Calculated properties

barium rhodium tin germanide (BaRhSnGe₂) in I4mm by BEEF-vdW -> density of states N(E) averaged over approximately EF ± 0.2 eV 0.390 states/eV per atom
Zr-Zn-Al compound Zr₂ZnAl in P4/mmm by optB86b-vdW -> density of states N(E) averaged over approximately EF ± 0.2 eV 0.833 states/eV per atom, mean carrier speed at the Fermi energy 3.290 10⁵ m/s
La-Cu-In compound La₂Cu₂In in Immm by r2SCAN meta-GGA -> density of states N(E) averaged over approximately EF ± 0.2 eV 0.753 states/eV per atom, Hill shear modulus 17.78 GPa, Young's modulus (Voigt–Reuss–Hill average) 48.66 GPa, Poisson's ratio (Voigt–Reuss–Hill average) 0.368, isotropic aggregate VP 3.435 km/s, transverse sound velocity vt of the polycrystalline aggregate 1.569 km/s
Sn2TaSe4Te2 in C2/m by DFT-LDA -> density of states N(E) averaged over approximately EF ± 0.2 eV 0.431 states/eV per atom